Simulation summary

| Compound | Symmetry | Method | Result |
|---|---|---|---|
| La5Ge2Sb | #140 | r2SCAN meta-GGA | mean Bader charge on lanthanum atoms 1.11 e; mean Bader charge on germanium atoms -1.83 e; mean Bader charge on antimony atoms -1.89 e |
| Y2ScAl2 | #71 | r2SCAN meta-GGA | mean Bader charge on yttrium atoms 1.43 e; mean Bader charge on scandium atoms 1.08 e; mean Bader charge on aluminum atoms -1.97 e |
| Mg5In4 | I4/mmm | r2SCAN meta-GGA | mean Bader charge on magnesium atoms 1.21 e; mean Bader charge on indium atoms -1.51 e |
| NiIr2Pt | #25 | r2SCAN meta-GGA | mean Bader charge on nickel atoms 0.35 e; mean Bader charge on iridium atoms -0.03 e; mean Bader charge on platinum atoms -0.29 e |
| NZP-type NaZr2(AsO4)3 | - | r2SCAN meta-GGA | mean Bader charge on sodium atoms 0.91 e; mean Bader charge on zirconium atoms 2.79 e; mean Bader charge on arsenic atoms 2.93 e; mean Bader charge on oxygen atoms -1.27 e |
| Sc2FeRu5Si2 | #127 | r2SCAN meta-GGA | mean Bader charge on scandium atoms 1.63 e; mean Bader charge on iron atoms 0.46 e; mean Bader charge on ruthenium atoms -1.02 e; mean Bader charge on silicon atoms 0.68 e |
| HfPtGa6 | #166 | r2SCAN meta-GGA | mean Bader charge on hafnium atoms 1.41 e; mean Bader charge on platinum atoms -1.43 e; mean Bader charge on gallium atoms 0.00 e |
| Sc2PtZn | P4/mmm | r2SCAN meta-GGA | mean Bader charge on scandium atoms 1.57 e; mean Bader charge on platinum atoms -2.12 e; mean Bader charge on zinc atoms -1.02 e |
| MgZrZn3 | #63 | r2SCAN meta-GGA | mean Bader charge on magnesium atoms 1.48 e; mean Bader charge on zirconium atoms 1.34 e; mean Bader charge on zinc atoms -0.94 e |
| NaFeMo2O8 | #15 | r2SCAN+U | mean Bader charge on sodium atoms 0.91 e; mean Bader charge on iron atoms 2.04 e; mean Bader charge on molybdenum atoms 2.78 e; mean Bader charge on oxygen atoms -1.06 e |
| PaCo3P | #107 | r2SCAN meta-GGA | mean Bader charge on protactinium atoms 1.68 e; mean Bader charge on cobalt atoms -0.32 e; mean Bader charge on phosphorus atoms -0.73 e |
| NaLi3Pa2Se6 | #12 | r2SCAN meta-GGA | mean Bader charge on sodium atoms 0.85 e; mean Bader charge on lithium atoms 0.91 e; mean Bader charge on protactinium atoms 2.09 e; mean Bader charge on selenium atoms -1.29 e |
| SrMoO3(HAsO4)·H2O | #15 | r2SCAN meta-GGA | mean Bader charge on strontium atoms 1.72 e; mean Bader charge on molybdenum atoms 2.78 e; mean Bader charge on hydrogen atoms 0.62 e; mean Bader charge on arsenic atoms 2.81 e; mean Bader charge on oxygen atoms -1.15 e |
| V4MoIr5 | #123 | r2SCAN meta-GGA | mean Bader charge on vanadium atoms 1.22 e; mean Bader charge on molybdenum atoms 0.85 e; mean Bader charge on iridium atoms -1.15 e |
| C4H12Cl2CoN20 | P4nc | r2SCAN+rVV10 | mean Bader charge on cobalt atoms 1.18 e; mean Bader charge on carbon atoms 1.68 e; mean Bader charge on nitrogen atoms -0.62 e; mean Bader charge on hydrogen atoms 0.50 e; mean Bader charge on chlorine atoms -0.73 e |
| Y4Nb2Sn3C3 | C2/c | r2SCAN meta-GGA | mean Bader charge on yttrium atoms 1.65 e; mean Bader charge on niobium atoms 1.32 e; mean Bader charge on tin atoms -1.02 e; mean Bader charge on carbon atoms -2.06 e |
| InSbS4 | Imma | r2SCAN meta-GGA | mean Bader charge on indium atoms 1.43 e; mean Bader charge on antimony atoms 1.72 e; mean Bader charge on sulfur atoms -0.79 e |
| Ba2HfSnO6 | Fm-3m | r2SCAN meta-GGA | mean Bader charge on barium atoms 1.58 e; mean Bader charge on hafnium atoms 2.68 e; mean Bader charge on tin atoms 2.57 e; mean Bader charge on oxygen atoms -1.40 e |
| Ba3Pd9SbP2 | #164 | r2SCAN meta-GGA | mean Bader charge on barium atoms 1.33 e; mean Bader charge on palladium atoms -0.40 e; mean Bader charge on antimony atoms 0.04 e; mean Bader charge on phosphorus atoms -0.20 e |
| TaIrB3 | #63 | r2SCAN meta-GGA | mean Bader charge on tantalum atoms 1.62 e; mean Bader charge on iridium atoms -0.29 e; mean Bader charge on boron atoms -0.44 e |
| TaMnNiPt | #47 | r2SCAN meta-GGA | mean Bader charge on tantalum atoms 1.25 e; mean Bader charge on manganese atoms 0.39 e; mean Bader charge on nickel atoms -0.29 e; mean Bader charge on platinum atoms -1.35 e |
| CrMnPd6 | #123 | r2SCAN meta-GGA | mean Bader charge on chromium atoms 1.03 e; mean Bader charge on manganese atoms 0.97 e; mean Bader charge on palladium atoms -0.33 e |
| SrPdZn2 | Cmcm | r2SCAN meta-GGA | mean Bader charge on strontium atoms 1.35 e; mean Bader charge on palladium atoms -1.05 e; mean Bader charge on zinc atoms -0.15 e |
| C8H17N3O4 | #4 | r2SCAN+rVV10 | mean Bader charge on carbon atoms 0.63 e; mean Bader charge on hydrogen atoms 0.17 e; mean Bader charge on oxygen atoms -1.23 e; mean Bader charge on nitrogen atoms -0.99 e |
| La2Y3Au4 | #14 | r2SCAN meta-GGA | mean Bader charge on lanthanum atoms 1.41 e; mean Bader charge on yttrium atoms 1.65 e; mean Bader charge on gold atoms -1.94 e |
| Ti2Pd3Pt | Cmmm | r2SCAN meta-GGA | mean Bader charge on titanium atoms 1.46 e; mean Bader charge on palladium atoms -0.67 e; mean Bader charge on platinum atoms -0.89 e |
| SrCa2GaO | #123 | r2SCAN meta-GGA | mean Bader charge on strontium atoms 1.29 e; mean Bader charge on calcium atoms 1.33 e; mean Bader charge on gallium atoms -2.38 e; mean Bader charge on oxygen atoms -1.57 e |
| Cu5Zn | #65 | r2SCAN meta-GGA | mean Bader charge on copper atoms -0.05 e; mean Bader charge on zinc atoms 0.24 e |
| BaCr6S8 | R-3 | r2SCAN meta-GGA | mean Bader charge on barium atoms 1.55 e; mean Bader charge on chromium atoms 1.20 e; mean Bader charge on sulfur atoms -1.09 e |
| MgPt2Ag | #123 | r2SCAN meta-GGA | mean Bader charge on magnesium atoms 1.64 e; mean Bader charge on platinum atoms -0.80 e; mean Bader charge on silver atoms -0.05 e |
| Y3CoIn3Si2 | #189 | r2SCAN meta-GGA | mean Bader charge on yttrium atoms 1.58 e; mean Bader charge on cobalt atoms -0.85 e; mean Bader charge on indium atoms -0.25 e; mean Bader charge on silicon atoms -1.57 e |
| NbW2Cr | #216 | r2SCAN meta-GGA | mean Bader charge on niobium atoms 0.75 e; mean Bader charge on tungsten atoms -0.48 e; mean Bader charge on chromium atoms 0.21 e |